We ran SevenNet-l3i5 (machine-learned potential) on Ta$_4$Mo$_3$ in #166 and found that its bulk modulus is 224 GPa.

We ran SevenNet-l3i5 (machine-learned potential) on Tl3Sb2AsTe6 in C2/m and found that its bulk modulus is 28 GPa.

When MnFe$_5$GeGa in #38 is calculated with SevenNet-0 (machine-learned potential), the bulk modulus is 96 GPa.

When AuInBi in #186 is calculated with DFT-PBEsol, the bulk modulus is 65 GPa.

We ran DFT (r2SCAN) on BeHg$_3$Te$_4$ in #121 and found that its bulk modulus is 44 GPa.

When CsRbMgFeH$_6$ in #156 is calculated with DFT (LDA), the bulk modulus is 25 GPa.

We ran MACE-MPA-0 (machine-learned potential) on AgCuTeO in #129 and found that its bulk modulus is 46 GPa.

When AgIn5Se8 in P-42m is calculated with DFT (r2SCAN), the bulk modulus is 30 GPa.